crystal	space group	case	functional	remark	electron affinity χ [eV]	lab value
MoS3SeW	Cm, No. 8	2D form, 2 monolayers	vdW-DF-cx	doubtful	4.47	-
rutile O2Sn(101) surface	-	thickness t = 10.8 Å	PBE+D3(BJ)	-	6.56	O2Sn (P42/mnm): electron affinity 4.8 eV
Pb5S3Se2(11-20) surface	R-3m, No. 166	thickness t = 4.2 Å	PBEsol	-	3.18	-
Cd2SeTe	P3m1	(11-20) surface, 4.5 Å film	PBE	-	3.57	-
gallium sulfide GaS	-	Si incorporated on the Ga sublattice (Si_Ga) in a sheet, on 1 of 18 sublattice sites	HSE06	doubtful	3.53	-
Cd2SSe	P3m1	(11-20) surface, 6.4 Å film	HSE06+D3(BJ)	-	3.77	-
ilmenite LiNbO3(11-20) surface	-	thickness t = 5.2 Å	PBE	-	3.36	LiNbO3 (R3c): electron affinity 1.5 eV
orthorhombic MgSiN2	Pna21	(100) surface, 5.3 Å film	LDA	-	2.84	-
LiAlO2	P41212	(001) surface, 4.7 Å film	HSE06@PBE	-	2.25	-
zirconium titanium oxide ZrTiO4	C2/m, No. 12	(100) facet, thickness t = 6.1 Å	revPBE	-	3.93	-
CuPt-ordered AsGa2P(11-20) surface	R3m, No. 160	thickness t = 8.0 Å	LDA	-	4.11	-
Mo2S3Te	-	2D form	PBEsol	doubtful	3.58	-
Bi2O2S	I4/mmm	(101) surface, 10.9 Å film	PBEsol	-	3.15	-
As2Se3	-	2D form	revTPSS	-	3.70	-
Pb4S3SnTe2(010) surface	I4mm, No. 107	thickness t = 6.2 Å	r2SCAN+rVV10	-	3.09	-
HgSe3Te2Zn4(11-20) surface	R3m, No. 160	thickness t = 8.3 Å	LDA	-	4.01	-
monoclinic HfO2(001) surface	P21/c, No. 14	thickness t = 10.5 Å	PW91	-	2.87	HfO2 (phase not stated): electron affinity 2.7 eV
GeSe4Sn	-	2D form	PBE	-	5.55	-
Sb2Se2Te	R-3m, No. 166	2D form, 3 monolayers	LDA	-	5.03	-
AlBN2	-	film with its surfaces parallel to the (11-20) planes, slab thickness ca. 8 Å, Miller indices {110} in the underlying cubic lattice, Sc substitution at the outermost Al positions	PBEsol	-	1.29	-
bismuth selenide Bi2Se3	Pnma, No. 62	(100) facet, thickness t = 5.8 Å	PBEsol+D3	-	4.46	-
corundum-type In2O3(0001) surface	R-3c, No. 167	thickness t = 7.2 Å	PBEsol	-	5.16	In2O3 (Ia-3): electron affinity 4.5 eV
CdHgSTe	R3m	(11-20) surface, 8.7 Å film	PW91	-	4.27	-
zinc blende CdTe(110) surface	F-43m, No. 216	thickness t = 11.7 Å	revPBE	-	3.89	CdTe (zinc blende, F-43m): electron affinity 4.28 eV (300 K)
Ga2SeTe	R3m, No. 160	2D form, 3 monolayers	r2SCAN+D3(BJ)	doubtful	3.72	-
sodium aluminum germanide NaAlGe	P4/nmm, No. 129	(100) facet, thickness t = 4.2 Å	PBE	-	3.05	-
gallium nitride GaN	-	film with its surfaces parallel to the (10-10) planes, thickness ~8 Å, In replacing the outermost Ga atoms	LDA	-	4.83	-
Al2AsP(11-20) surface	R3m, No. 160	thickness t = 9.9 Å	SCAN	-	4.58	-
rock salt PbSe(001) surface	Fm-3m, No. 225	thickness t = 12.4 Å	optB88-vdW	-	3.61	PbSe (Fm-3m): electron affinity 4.2 eV
AlBNP(010) surface	Cm, No. 8	thickness t = 7.7 Å	PBEsol	-	4.16	-
cadmium zinc oxide CdZnO2	-	film with its surfaces parallel to the (11-20) planes, thickness: approx. 8 Å, indexing: ordered cell, substitution: Sn for outermost Cd	LDA	-	4.29	-
gallium phosphide GaP	-	film with its surfaces parallel to the (10-10) planes, thickness ~10 Å, As replacing the outermost P atoms	PBEsol	-	3.86	-